Formula	Functional	Bader charge on the adsorbate (net) [e]	Adsorbate-induced work function change, one adsorbate per 1.37 nm² [eV]	Highest-frequency harmonic mode of the adsorbate [cm-1]
TiCl/γ-TiAl(110) (Al-terminated)	rev-vdW-DF2	0.33	0.51	418